{"formula": "Mo2FeCoIr4", "sg": "Pmmm", "case": "1 + 1 superlattice", "xc": "r2SCAN", "density [g/cm³]": 16.56, "mean distance to the nearest neighbour [Å]": 2.661, "lattice constant a [Å]": 3.752, "lattice constant b [Å]": 3.789, "lattice constant c [Å]": 7.585, "mean distance from Fe to its 12 nearest neighbours [Å]": 2.666}
{"formula": "V6GaIr", "sg": "F4132", "case": "2 + 2 superlattice", "xc": "PBEsol", "density [g/cm³]": 8.960, "mean distance to the nearest neighbour [Å]": 2.430, "lattice constant a [Å]": 9.441, "mean distance from Ir to its 12 nearest neighbours [Å]": 2.642, "mean distance from Ga to its 12 nearest neighbours [Å]": 2.636}
{"formula": "BaPbTi2S6", "sg": "P4/mmm", "case": "1/1 superlattice", "xc": "r2SCAN", "density [g/cm³]": 4.783, "mean distance to the nearest neighbour [Å]": 2.583, "lattice constant a [Å]": 4.798, "lattice constant c [Å]": 9.542, "mean distance from Ba to its 12 nearest neighbours [Å]": 3.414, "mean distance from Pb to its 12 nearest neighbours [Å]": 3.358}
{"formula": "Y6AsPTe4", "sg": "P21/m", "case": "2/2 superlattice", "xc": "r2SCAN", "density [g/cm³]": 5.800, "mean distance to the nearest neighbour [Å]": 2.940, "lattice constant a [Å]": 10.67, "lattice constant b [Å]": 4.218, "lattice constant c [Å]": 14.63, "β of the conventional cell [°]": 90.03}